PBE hop and exchange barriers with kinetic Monte Carlo gives Al grown at 320 K and 2 ML/s on Al(100) under a strain of −2% a fraction of atoms incorporated into the seed layer by exchange of 0.0 %.

PBE hop and exchange barriers with kinetic Monte Carlo predicts that Pd(100) strained by −2% and exposed to Au at a flux of 0.0014 ML/s at 273 K has a fraction of atoms incorporated into the seed layer by exchange of 0.0 %.